First-principles data

According to a collision-limit estimate on r²SCAN-D4//PBE0-D3(BJ), the gas-phase reaction In(iPr-amd)3 → In(iPr-amd)2 + iPr-amd (iPr-amd: N,N'-diisopropylacetamidinato) (remark: not checked against measurements) has a log10 of an upper bound on the high-pressure rate constant in s⁻¹ (200 °C) of -12.9, a log10 of an upper bound on the high-pressure rate constant in s⁻¹ (300 °C) of -6.8 and a log10 of an upper bound on the high-pressure rate constant in s⁻¹ (400 °C) of -2.5.
According to transition-state theory on r²SCAN+rVV10, the reaction O-H* + AlMe2(OiPr) → O-AlMe(OiPr)* + CH4 (AlMe2(OiPr) = isopropoxodimethylaluminium) at a full inhibitor layer of acetic acid (bound by AcOH + OH* → C2H3O2* + H2O; 3.4 per nm²) on amorphous SiO₂ with 4.1 OH/nm² (supercell area 1.45 nm², p_gas = 10 Pa) (remark: not checked against measurements; an unconfirmed saddle; one patch of a glass that a learned potential made; the slab has a lower form; with estimated vibrations) has a log10 of the prefactor of the reaction from the adsorbed state in s⁻¹ (250 °C) of 13.8 and a log10 of the rate constant of the reaction from the adsorbed state in s⁻¹ (250 °C) of 3.2.
According to rev-vdW-DF2, solid C8H12O8Si (SMILES CC(=O)O[Si](OC(C)=O)(OC(C)=O)OC(C)=O) (molecular crystal, space group P-421c, 2 formula units per primitive cell) (remark: this method missed its lab check on differences between like compounds) has a change in zero-point energy on sublimation of -5.5 kJ/mol.
According to r²SCAN, substitutional Os on the Si site in beta-Si₃N₄ (spin magnetic moments of 1 and 0 μB in charge states -1 and -2, respectively, metastable in charge state -2) (remark: one charge is never the lowest (negative U); a lower electronic state was found; this method missed its lab check) has a transition level above valence band (-1/-2) of 4.00 eV and a transition level below conduction band (-1/-2) of 0.99 eV.
According to rev-vdW-DF2, RuO(OH)* on Ru(101̄5) has a net Bader charge on the adsorbate of -0.82 e, a work function change on adsorption (one adsorbate per 1.35 nm²) of 0.08 eV and a highest harmonic wavenumber of the adsorbate of 3562 cm-1.
According to r²SCAN+rVV10, a short-circuited MoSi₂(001)/Hf₀.₅Zr₀.₅O₂(001)/MoSi₂(001) capacitor with a ferroelectric Pca2_1 film and Si-terminated electrodes (8 cation planes thick, ordered alloy, tetragonal MoSi2 strained to fit the film, abrupt single-domain model, polarization counted from cubic fluorite, at the interface that the polarization points away from) (remark: not checked against measurements) has a distance from the film's outermost cations to the electrode's first plane of 2.72 Å, a buckling of the electrode's first plane of 0.32 Å, a Bader charge of the nearer half of the electrode of 4.67 e/nm², a mean Bader charge of the film's outermost O of -1.50 e and a greatest height of the film's O beyond its outermost cations of 1.74 Å.
At the ωB97X-D3(BJ) level, gaseous TiF4(CO)⁻ (doublet, anion of: carbonyltetrafluorotitanium) shows a largest F-Ti-F angle of 129 degrees.
At the r²SCAN+rVV10 level, one Bi atom on a substrate-free 1T-SnS₂ single layer with an isolated S vacancy in the upper atomic plane of S (adsorbed state for incidence from below) shows a Bader charge of Bi of 1.19 e, a Hirshfeld moment of Bi of 0.04 μB, a net spin moment of 1 μB and a shortest Bi-S distance of 2.50 Å.
At the CCSD(T)//ωB97X-D3(BJ) level, the dipolar dissociation (DD) channel e⁻ + GaBr₃(CO) → Br⁻ + [GaBr₂(CO)]⁺ + e⁻ (gas phase) (remark: not checked against measurements) shows a thermochemical threshold energy at 0 K of 7.62 eV.
According to B2GP-PLYP-D3(BJ)//ωB97X-D3(BJ), the Mo(NH₃)⁻ + CO⁺ ion-pair channel of gas-phase Mo(CO)(NH₃) under electron impact (remark: not checked against measurements; spin-contaminated) has a thermochemical threshold energy at 0 K of 15.07 eV.
At the LAK on r²SCAN geometries level, Pb-doped Ge (Fd-3m, 3.12 at.% substitutional Pb, 1.4×10²¹ cm⁻³) (periodic dopants in the neutral charge state, undoped r2SCAN lattice vectors, spin-orbit effects omitted, bottom of the conduction band taken at L) (remark: not checked against measurements) shows a band velocity relative to the undoped band's (corrected for the array's band folding, conduction band, at the level that one electron per dopant would reach) of 1.01, a spectral weight kept by the unfolded band (conduction band, at the level that one electron per dopant would reach) of 96 %, a share of the band on Pb (conduction band, at the level that one electron per dopant would reach) of 3.4 % and a share of the band on the replaced atom before doping (conduction band, at the level that one electron per dopant would reach) of 3.1 %.
According to HSE06 on r²SCAN geometries, interstitially incorporated Ag in amorphous Na₂Si₂O₅ (net charge 0, mean of per-cell minimum-energy sites) (remark: not checked against measurements; a learned potential made the glass) has a solution energy (against a free Ag atom) of 0.17 eV.
According to rev-vdW-DF2, gaseous Hf2(NMe2)8 (from the crystal with space group C2/c, 2 formula units per primitive cell) has a dipole moment of 0.17 D, a lowest harmonic wavenumber of 31 cm-1, a mean Hf-N bond length of 2.158 Å and a mean bridged Hf-Hf distance of 3.491 Å.
According to r²SCAN+rVV10, the short-circuited Ru(0001)/Pca2_1-ZrO₂(111)/Ru(0001) heterostructure (abrupt-interface single-domain slab with 6 cation planes, film lattice imposed in plane on hcp Ru, zero of polarization at cubic fluorite) (remark: not checked against measurements) has an out-of-plane zero-field polarization of the structure in the film's middle (counted from cubic fluorite) of 35.5 μC/cm², an electric displacement field in the film's middle of 36.3 μC/cm², an out-of-plane strain in the film's middle (relative to the bulk at the same in-plane lattice) of 0.0 % and a mean out-of-plane polar cation-anion offset in the bulk of 0.17 Å.
According to rev-vdW-DF2, the reaction IrCp(CO)2* → IrCp(CO)* + CO* on Si-terminated IrSi(011) (axes b < a < c) (remark: this method puts whole depositions too far uphill) has a reaction energy (each species adsorbed separately) of -0.40 eV.
At the r²SCAN level, the polar Pca2₁ phase of ZrO₂ with 3.12 cat.% Ca and compensating vacancies on 1.56% of O sites (zero stress, single Zr₃₁CaO₆₃ SQS cell, homogeneous polarization switching with polar and spacer layers interchanged) (remark: the same calculation in r2SCAN+rVV10 missed its lab check; real films switch at far lower fields) shows an intrinsic coercive field from the path's steepest slope (forward) of 7.9 MV/cm and an intrinsic coercive field from the path's steepest slope (backward) of 7.0 MV/cm.